Task: estimate the DFT-PBEsol result for the (10-10) surface of Pd2Si in P-62m (11.1 Å film).
Answer: mean density of states in a window of roughly ±0.2 eV centred on EF 0.250 states/eV per atom

Experimentally, GeSb2Te4 (R-3m) has a formation enthalpy of -79.14 kJ/mol (layered tetradymite-like, 298 K, silver-saturated, extrapolated from 455-505 K, EMF of galvanic cells).
Task: estimate the PET-OMat-S (machine-learned potential) result for GeSb2Te4 in R-3m.
Answer: formation energy from the elements 0.01 eV per atom

Task: estimate the PW91 result for TaWN2 in P-6m2, hexagonal.
Answer: mean density of states in a window of roughly ±0.4 eV centred on EF 0.386 states/eV per atom

Task: estimate the DFT-PBEsol result for InGa3Sb2As2 in Amm2, orthorhombic (remark: doubtful: it includes the strain energy of another functional's geometry).
Answer: mixing enthalpy with respect to Amm2 InGa3Sb4 and Amm2 InGa3As4 28.19 meV/atom

As measured, SiO2 (phase not stated) has a mean surface energy of 0.287 J/m².
Q: What does MACE-MPA-0 (machine-learned potential) give for the (110) facet of SiO2 in C2221, orthorhombic (4.3 Å film)?
A: The surface energy is 0.57 J/m².

Task: estimate the DFT-PBEsol result for WCoCuAl in P4mm, tetragonal.
Answer: lattice parameter a 2.793 Å, cell parameter along the c axis 6.415 Å, ρ 11.06 g/cc, nearest-neighbor distance averaged over all atoms 2.456 Å and minimum interatomic distance 2.380 Å

Task: estimate the DFT-PBE result for a neutral Ni antisite on the As site (Ni_As) in NiAs2O6 in P-31m, trigonal (27-atom cell).
Answer: mean radial shift ⟨Δr⟩ of the defect's first neighbours (negative if inward) 0.025 Å and maximum host-atom displacement 0.046 Å

Task: estimate the SevenNet-0 (machine-learned potential) result for Cu substituting for Ni (4-fold site) in Ni3S4 in I41/amd (1 in 12).
Answer: substitutional energy 0.69 eV

Task: estimate the DFT-PBE result for HfTi3 in Imm2, orthorhombic.
Answer: V/N 18.7 Å³ per atom

Q: What does PET-OMat-S (machine-learned potential) give for the (10-10) facet of BaTaS3 in P63/mmc, hexagonal (11.7 Å film)?
A: The surface energy is 0.16 J/m².

Task: estimate the PBE+D3(BJ) result for a neutral O interstitial (O_i) in Al2AsPO8 in P222, orthorhombic (24-atom cell, from the pure elements).
Answer: formation enthalpy 0.90 eV

Q: What does r2SCAN+rVV10 give for the (100) surface of HfVSi in P4/nmm (9.1 Å film)?
A: The E_vac − EF is 4.23 eV.

Q: What does PBE0@PBE give for the (110) facet of Ge2N2O in Cmc21, orthorhombic (9.8 Å film)?
A: The E_vac − E_CBM is 3.63 eV.

Q: What does DFT-PBEsol give for Na3BSe3 in C2/c, monoclinic?
A: The V/N is 23.1 Å³ per atom.

Task: estimate the DFT-PBEsol result for InGaPAs in Pmn21, orthorhombic.
Answer: Voigt–Reuss–Hill shear modulus 35.37 GPa and Young's modulus (Voigt–Reuss–Hill average) 90.21 GPa

Task: estimate the DFT (LDA) result for the (100) facet of Au4O3S3 in C2, monoclinic (12.9 Å film).
Answer: valence band maximum below the vacuum level 6.06 eV